| Crystal | Space group | Functional | Energy of formation [eV per atom] |
|---|---|---|---|
| Lu2CuAu | #225 | DFT (PBEsol) | -0.56 |